## amorphous InGaZnO<sub>4</sub> cooled from the melt at 3 K/ps, O atom (bonded to 2 In and 1 Zn; 3.06 Å from the defect) at an O vacancy (charge +2; the missing O was bonded to 1 In, 1 Ga and 1 Zn; nearest metals Ga at 2.2 Å, In at 2.3 Å, Zn at 2.3 Å, Zn at 2.7 Å and Zn at 3.2 Å)
LAK on r²SCAN geometries results
remark: such values missed their lab check; a learned potential made the glass
¹⁷O NMR quadrupolar coupling parameter C_Q: 4.36 MHz